DFT results

* Zr8Au4C3 [R-3m, no. 166]: r²SCAN formation energy -0.63 eV/atom
* Sr2Ir3Ga [R-3m, no. 166]: r²SCAN magnetic moment 0.00 μB/atom
* Ca3(CN2)Te2 [C2/m, no. 12]: r2SCAN+rVV10 formation energy -1.44 eV/atom
* FeCrBr4 [Pc, no. 7]: r2SCAN+U+rVV10 formation energy -0.89 eV/atom